Computed values

1. GaP (gallium monophosphide) (F-43m, no. 216), B_Ga at the (111) CTB, a rotation twin, charge 0, relative to its site in the bulk: HSE06 on r2SCAN geometries (VASP) (remark: not checked against measurements) site energy (1.2 Å from the fault's middle towards the anion face, in hexagonal stacking) 0.052 eV, site energy (2.0 Å from the fault's middle towards the cation face, in cubic stacking) -0.009 eV